Formula, Space group, Case, Method, out-of-plane strain normal to (001) [%]
Ca5 Se4 Te1, I4/m, "(001) biaxial strain, ε = -2%", DFT (r2SCAN), 0.701